Compound  System  Method  Remark  Result
sublimation Au2(C10H17N2)2(s) → Au2(C10H17N2)2(g) (C10H17N2 has SMILES CC1(C)CC2CC(C)(C)[N-]C2=N1)  molecular crystal, space group Pbca, 4 formula units per primitive cell  PBE0-D4//rev-vdW-DF2  the same calculation in rev-vdW-DF2 missed its lab check on differences between like compounds  sublimation energy excluding zero-point and thermal contributions 146.0 kJ/mol; sublimation enthalpy at 298 K, estimated as the static lattice energy magnitude minus 2RT 141.0 kJ/mol; van der Waals (D4) contribution to the static-lattice sublimation energy 155.3 kJ/mol
fcc Ir(111) capped with a thin melt-quenched Ta layer  layer of 26 atoms per nm², mean of 2 samples, 102 Å² surface cell  PBEsol + Boltzmann transport  the same calculation in r2SCAN missed its lab check; a learned potential made the layer; so thin a layer can crystallize, which makes the result depend on the cell  degree of diffuse electron scattering, 1 - p (0 when purely specular) 0.751; (ρ − ρ_bulk)·d per surface of a thick film 4.41 μΩ cm nm
Al adatom on the C2/m CuAl(20-1) slab terminated by a plane of Al and Cu atoms  top atoms shifted to the lowest form found in the cut's own cell, cell with β = 125°  r2SCAN  not checked against measurements; this form of the face wouldn't be stable in equilibrium  jump attempt frequency across [0-10] in Vineyard's harmonic transition state theory 11 THz; absolute value of the imaginary vibrational frequency at the transition state, across [0-10] 2.3 THz
hydroxylated monoclinic HfO2(001), with 7.6 bridging OH per nm², after replacing 3.8 OH per nm² by F  1.05 nm² cell  r2SCAN+rVV10  -  avg. Bader partial charge, added F on 2 Hf -0.77 e; mean F-Hf bond length for added fluorine bonded to 2 Hf 2.129 Å
α-quartz SiO₂  B interstitial defect, charge +1  r2SCAN  the vacancy's electrons may be shared out unevenly  O Bader charge (mean of 4 atoms, 3.0 Å from defect centre) -1.61 e; O Bader charge (mean of 2 atoms, 3.1 Å from defect centre) -1.62 e; Bader atomic charge at a single O site (distance to defect centre: 3.2 Å) -1.62 e; Bader atomic charge at a single Si site (distance to defect centre: 3.4 Å) 3.22 e; Bader atomic charge at a single Si site (distance to defect centre: 3.5 Å) 3.22 e; O Bader charge (mean of 2 atoms, 4.7 Å from defect centre) -1.61 e
3-atom Pd cluster on Ru(0001), with a full layer of H in fcc hollows  lowest form found, including any reaction with the surface  PBEsol  the same calculation in r2SCAN+rVV10 missed its lab check; it reacts with the surface, and a lower structure may well be missing  energy gain per atom on clustering of isolated adatoms (positive if clustering is favorable) 0.55 eV; formation energy per atom with respect to bulk metal 0.44 eV; energy released per atom on forming the adsorbed cluster from free gas-phase atoms (positive if exothermic) 4.00 eV
CH3NCH2 adsorbed on Co/Si-terminated CoSi(100)  -  detailed balance with unit sticking on RPBE//rev-vdW-DF2  the same calculation in rev-vdW-DF2 missed its lab check on binding energies  log10 k_des (s⁻¹) at 200 °C 9.4; log10 k_des (s⁻¹) at 300 °C 10.9; log10 k_des (s⁻¹) at 400 °C 11.9
the gas-phase reaction Zr(tBu)Cl3 → ZrHCl3 + Me2C=CH2  -  transition-state theory on PBE0-D3(BJ)  not checked against measurements; the saddle lies below the separated products  base-10 logarithm of the high-pressure limiting rate constant (in s⁻¹) at 200 °C -0.4; base-10 logarithm of the high-pressure limiting rate constant (in s⁻¹) at 300 °C 2.1; base-10 logarithm of the high-pressure limiting rate constant (in s⁻¹) at 400 °C 3.8
O-covered Rh(100) at a coverage of 27.9 O atoms/nm², starting from the clean surface  reaction H2O(g) → O(surface) + H2(g), 1.15 nm² cell  rev-vdW-DF2//r2SCAN+rVV10  r2SCAN+rVV10 missed its lab check; a rebuilt layer, which a real surface needn't reach  mean reaction energy between zero coverage and this coverage 0.99 eV
gaseous GeCl2(StBu)  name: (tert-butanethiolato)dichlorogermanium  ωB97M-V//ωB97X-D3(BJ)  not checked against measurements  adiabatic ionization energy 7.36 eV
hydroxylated wurtzite ZnO(10-10) slab bearing 3.0 terminal OH groups, 3.0 bridging OH groups and 3.0 H₂O molecules per square nanometer  band of the symmetric O-H stretch of hydrogen-bonded OH2 bonded to Zn (4 modes per cell), 1.3 nm² cell  PBEsol  -  mean length of the bonds involved in the stretch 1.025 Å
HF-assisted H₂O₂ oxidation of the Si-Si bond of the Si model cluster Si(SiH₃)(OH)₂-SiH₃ in aqueous solution  3 further explicit waters, etchant at 1 mol/L, its parts already together, multistep oxidation  r2SCAN-D4/SMD//B3LYP-D4  this method missed its lab check  ΔG(separated reactants → reactant complex) at 25 °C 10.0 kJ/mol; ΔG at 25 °C from the separated reactants to the first transition state (Si–O bond formation with hydrogen transfer) 60.1 kJ/mol; ΔG_IM relative to the sum of the isolated reactants (adduct intermediate, T = 25 °C) 54.1 kJ/mol; relative Gibbs energy of TS2 at 25 °C (forming Si–O, breaking Si–Si and O–O, 2 H transfers, separated reactants = 0) 42.3 kJ/mol; Gibbs free energy change from the separated reactants to the product complex at 25 °C -535.3 kJ/mol